crystal, symmetry, system, experiment, functional, calculated band-gap energy [eV]
MoNiSi, -, "(110) surface slab, about 10 Å thick (on the ordered crystal's own axes)", -, GGA-PBE, 0.00
Sr2ZrTiO6, I4/m, -, -, GGA-PBEsol, 2.71
ZrSeTe, -, nanosheet, -, GGA-PBE, 0.00
AgInGe2O6, R-3, -, -, HSE06@PBE, 2.82
Sc3Ga2Al3N8, Pm, -, -, mBJ, 4.02
B1 MgS, -, -, -, GGA-PBE, 2.82
Mg2Cd2HgSe5, C2, -, -, HSE06@PBE, 1.81
InAuPdSn, P3m1, "(11-20) surface, 6.3 Å film", -, r²SCAN, 0.00
B6P, R-3m, -, "band gap 3.3 eV (300 K, indirect)", GGA-PBEsol, 2.39
TaMoN2, P-3m1, -, -, LDA, 0.00
AlN, Fm-3m, -, "AlN (2H, P63mc): band gap 6.2 eV (300 K)", PBE0@PBE, 6.68
CrAlO2Cl2, Pmm2, "nanosheet, 1 layer", -, GGA-PBE, 1.30